Computed values

We ran r²SCAN on the ScPt3Al2(10-10) surface (P63/mmc) (film 7.4 angstroms in thickness) and found that its work function is 4.53 eV.
When a (001) film of AuAg4 (approximately 10 Å thick, {100} in cubic notation, with palladium replacing the outermost silver) is calculated with r²SCAN, the calculated band gap is 0.00 eV.
We ran HSE06 on the TaNi2Ga(110) surface (Fm-3m) (film 4.2 angstroms in thickness) (remark: doubtful: it includes the strain energy of another functional's geometry) and found that its surface energy is 2.07 J/m2.
We ran HSE06 on Fe substituting for Ni in LaNi2Ga (R-3m) (1 in 16) and found that its substitution energy is 2.52 eV.
When Ti substituting for Lu (site 2 of 3) in YLuO3 (Cm) (1 in 6) is calculated with HSE06, the substitution energy is 2.05 eV.
When ZrPdGe (Pnma) is calculated with PET-OMat-S+D3(BJ) (machine-learned potential), the energy of formation is -0.97 eV/atom.
When CsNa5Bi2 (P3m1) is calculated with HSE06, the calculated gap between filled and empty levels is 0.196 eV.
We ran HSE06 on the Sc8InS4(101) surface (I4/m) (film 6.9 angstroms in thickness) and found that its calculated band gap is 0.00 eV.
We ran HSE06 on the (11-20) surface of Ag2CuAl2 (R3m) (8.6 Å film) and found that its work function is 4.05 eV.
When Hf2MoPtSi2 (Pmc21) is calculated with r²SCAN, the density of states within about 0.4 eV of the Fermi level is 0.620 states/eV per atom.
We ran PBEsol on LaY3Po4 (Pm-3m) and found that its energy of formation is -1.03 eV/atom.
We ran LDA on the Ta3NbV(100) surface (C2/m) (film 13.2 angstroms in thickness) and found that its density of states within about 0.2 eV of the Fermi level is 1.512 states/eV per atom.
We ran r²SCAN on Sn4S3Se2Te3 (P3m1) and found that its density of states within about 0.4 eV of the Fermi level is 0.226 states/eV per atom.
When neutral Mg on the Al site (8-fold site) in SrMgInAl2 (Imm2) (25-site supercell, all Δμ = 0 relative to the elemental phases) is calculated with r²SCAN, the defect formation energy is 0.16 eV.
When the (010) surface of Cd5Se3Te2 (R3m) (6.6 Å film) is calculated with HSE06, the electron affinity is 3.74 eV.
When a neutral Ag-on-Au antisite in Au3Ag7Al (P3) (33-atom cell, from the pure elements) is calculated with OFR2 (remark: doubtful: it includes the strain energy of another functional's geometry), the defect formation energy is 0.18 eV.
When Ba3SrTaNbO9 (P3m1) is calculated with SevenNet-l3i5 (machine-learned potential), the energy of formation is -2.91 eV/atom.
We ran r2SCAN+rVV10 on a sheet of FeMoO4Cl (P4/nmm) (thickness 1 layer) (remark: not the ground state) and found that its calculated band gap is 1.82 eV.
When the Cr2SbTe6(11-20) surface (P-31m) (film 3.5 angstroms in thickness) is calculated with MACE-MPA-0 (machine-learned potential) (remark: not the ground state), the surface energy is 0.39 J/m2.
When S incorporated on the Sb sublattice in Ca2Au2PSb (P3m1) (on 1 of 9 sublattice sites) is calculated with PBEsol, the density of states within about 0.4 eV of the Fermi level is 0.295 states/eV per atom.
We ran HSE06 on Al incorporated on the Ni sublattice (site 2 of 5) in Mn2CoPtNi8 (P2/m) (6.25% Al-doped) and found that its density of states within about 0.4 eV of the Fermi level is 0.223 states/eV per atom, its spin polarisation near the Fermi level is -21.91 %, its net spin moment of the cell is 33.26 μB and its largest spin moment on one atom is 4.018 μB.
When V2MnBr6 (C2/m) is calculated with rVV10 (remark: not the ground state; without LO-TO splitting), the top optical phonon is 234 cm-1.
When a (001) film of MoPt6Ni5 (t_film ≈ 11 Å, surface ∥ parent {110}_tet) is calculated with LDA, the work function is 5.34 eV.
When Hg incorporated on the Li sublattice (next to 6 Cl) in Li4Cl3Br (Pm-3m) (on 1 of 16 sublattice sites) is calculated with PBEsol, the substitution energy is 4.03 eV.